First-principles data

According to DFT (r2SCAN), a neutral vacancy on the Hf sublattice (V<sub>Hf</sub>) (site 3 of 3) in Hf<sub>5</sub>ZrN<sub>6</sub> (hafnium zirconium nitride) (P-6m2, #187) (48-site supercell) has a N(E) within ~0.4 eV of E<sub>F</sub> of 0.236 states/eV per atom.
At the DFT (r2SCAN) level, a neutral I vacancy in La2Al2I (P63/mmc) (30-atom cell) shows a N(E) within ~0.4 eV of E<sub>F</sub> of 0.516 states/eV per atom.